DFT results

Task: estimate the r2SCAN result for Zn-site Li in Zn₄SeS₃ in P4̄3m (ordered alloy).
Answer: Li–S nearest-neighbour bond length for charge 0 2.35 angstrom and off-center displacement of Li (charge state 0) 0.14 angstrom